Calculated properties

r2SCAN+D3(BJ) gives a Ta-for-W substitution (Ta_W) (site 1 of 2) in orthorhombic SnW2MoS8 in Pmm2 (1 in 4) a substitution energy E_sub of -1.27 eV.